Calculated properties

CSi15 (Amm2) by PET-OMAD-S (machine-learned potential) → formation energy 0.08 eV per atom
Pb4S2TeSe (Pm) by r2SCAN → electron effective mass 0.29 electron masses
ZrO2 (P42/nmc) by GW (G0W0@PBE) → calculated band gap 5.51 eV; vs experiment: band gap 5.8 eV (tetragonal)
K₆NCl₃ (Fm-3m, cubic) by PBEsol+D3 → volume 33.2 Å³ per atom
NiCoFe₂B₂ (Fmm2, orthorhombic) by LDA (remark: doubtful) → magnetic moment 0.47 μB per atom
Pb₂MgTeO₆ (P4/mmm, tetragonal), P4/mmm-ordered, unlike-pair fraction 67% by PBE → calculated band gap 0.83 eV
Hf₄C₃N (Pm-3m, cubic), (001) in-plane biaxial strain of +1.6% by PBE → volume 12.6 Å³ per atom
W2MoS9 (Cmmm) by PET-OMAD-S (machine-learned potential) → shear modulus (Hill average) 34.83 GPa, Young's modulus (Hill average) 90.31 GPa
SnPd₂Lu₂ (P4/mbm, tetragonal) by PET-OMat-S (machine-learned potential) (remark: without LO-TO splitting) → highest zone-center phonon 170 cm⁻¹
WAu₂S₄ (P-42m, tetragonal), +1.5% [110] uniaxial strain by PBE0@PBE → calculated band gap 1.98 eV
InAgSi (I4mm, tetragonal) by PBEsol → density of states within about 0.2 eV of the Fermi level 0.429 states/eV per atom, mean Fermi velocity 10.02 10⁵ m/s
lautite (CuAsS) (Pnma, orthorhombic), (001) in-plane biaxial strain of +0.75% by vdW-DF-cx → density of states within about 0.4 eV of the Fermi level 0.085 states/eV per atom
ScYN2 (P4/mmm), on the lattice of ScInN2 by MS2 (remark: doubtful: the gap is so narrow that the bands may be crossed or inverted) → calculated band gap 0.11 eV
NbTaN (P3m1, trigonal) by PET-OMAD-S (machine-learned potential) → elastic constant C44 73.55 GPa, Poisson's ratio (Hill average) 0.342, longitudinal speed of sound in a polycrystal 5.490 km/s, transverse speed of sound in a polycrystal 2.691 km/s, elastic Debye temperature 380.4 K
Sn₂ZrS₅Se (P3m1, trigonal) by PBE0@PBE → calculated band gap 2.30 eV
BiRb₆As (P4/mmm, tetragonal), external pressure of 4.5 GPa by r²SCAN+D4+SOC → hole mass (harmonic mean over directions) 0.542 m_e
Sn₃S₄Se₂ (Cm, monoclinic) by PBE+D3(BJ) → electron effective mass 0.34 electron masses
Fe₂SrGe₂O₇ (Cmcm, orthorhombic) by PBE+U → volume 15.5 Å³ per atom
SnSiO₄ (F-43m, cubic) by PBE → formation energy -1.94 eV per atom
Fe₁₆V₆Si₇ (Fm-3m, cubic) by PBE → volume 11.7 Å³ per atom
RhCo4Ni (P3m1), +2.25% uniaxial strain along [1-100] by PBEsol → magnetic moment 1.30 μB per atom
Cu₂As₂O₇ (C2, monoclinic), (100) in-plane biaxial strain of +2% by PBE (remark: not the ground state) → calculated band gap 0.00 eV
Zn₃MgO₄ (I-42m, tetragonal), (001) in-plane biaxial strain of +0.75% by PBE (remark: doubtful) → mean electronic relative permittivity 4.351, long-wavelength refractive index (mean over directions) 2.086
AlGaN₂ (P3m1, trigonal) by PW91 → volume 11.3 Å³ per atom